HSE gives neutral Au_Rh (site 1 of 2) in La5Rh2Au (Fmmm, no. 69) (32-site supercell) a density of states within about 0.4 eV of the Fermi level of 0.897 states/eV per atom.
HSE predicts that In_Ga in LaPd2Ga (R-3m, no. 166) (1 of 8 replaced) has a density of states within about 0.4 eV of the Fermi level of 0.435 states/eV per atom.
r²SCAN gives YPdGa2Al4 (P4/mmm, no. 123) a density of states within about 0.4 eV of the Fermi level of 0.215 states/eV per atom.
HSE gives MnFeAl (P4/nmm) a density of states within about 0.4 eV of the Fermi level of 0.425 states/eV per atom, a spin polarisation near the Fermi level of -42.09 % and a largest spin moment on one atom of 3.897 μB.
GGA-PBEsol predicts that P substituting for N (site 5 of 7) in Hf3Zr3TiN7 (I4mm) (7.14% P) has a density of states within about 0.4 eV of the Fermi level of 0.356 states/eV per atom.
LDA gives Ni6InSn (P4/mmm) a density of states within about 0.4 eV of the Fermi level of 1.145 states/eV per atom, a spin polarisation near the Fermi level of -2.02 % and a largest spin moment on one atom of 0.023 μB.
rVV10 predicts that Al_Co in Sc4IrCo2 (R-3m, no. 166) (1 of 8 replaced) has a density of states within about 0.4 eV of the Fermi level of 0.615 states/eV per atom.
r2SCAN+SOC predicts that neutral Sr_i in SrAu2ZnGa (I-4m2, no. 119) (25-site supercell) has a density of states within about 0.4 eV of the Fermi level of 0.367 states/eV per atom.
r2SCAN-L gives SrCaCu2P2 (P-3m1, no. 164) (remark: doubtful: the average over energy may be far from the value at the Fermi level itself, and can even change the other way) a density of states within about 0.4 eV of the Fermi level of 0.152 states/eV per atom.
rev-vdW-DF2 gives a neutral Al-on-Pd antisite in La2Ir3PdAl4 (P-4m2) (40-atom cell) a density of states within about 0.4 eV of the Fermi level of 0.650 states/eV per atom.
SG4 predicts that Li_Al in D0c Pt3Al (25% Li doping) has a density of states within about 0.4 eV of the Fermi level of 0.642 states/eV per atom.
GGA-PBEsol gives neutral V_Zr in Hf3Zr3GaBi2 (P-62m, no. 189) (27-site supercell) a density of states within about 0.4 eV of the Fermi level of 0.607 states/eV per atom.
LDA gives Zr3Ir4 (R-3, no. 148) a density of states within about 0.4 eV of the Fermi level of 0.597 states/eV per atom.
AM05 gives neutral Ti_Zr in ZrTi3N2 (Amm2, no. 38) (24-site supercell) a density of states within about 0.4 eV of the Fermi level of 0.553 states/eV per atom.
r²SCAN predicts that neutral V_Se (next to 4 Sc) in MgYSc4Se8 (R3m, no. 160) (28-site supercell) has a density of states within about 0.4 eV of the Fermi level of 0.596 states/eV per atom.
LDA gives Se_Te in indium antimony telluride (P-3m1, no. 164) (1 of 8 replaced) a density of states within about 0.4 eV of the Fermi level of 0.371 states/eV per atom.